| crystal | symmetry | theory | E(lowest collinear) − E(spin spiral) [meV per magnetic atom] | spin rotation per unit length along the spiral propagation direction [° per nm] | spin-spiral period length 2π/q [Å] | spin-spiral turn angle between the closest neighbors that turn, measured from collinear alignment [°] |
|---|---|---|---|---|---|---|
| Mg2VO3 | P-3m1 | r²SCAN+U | 9.7 | 805 | 4 | 60 |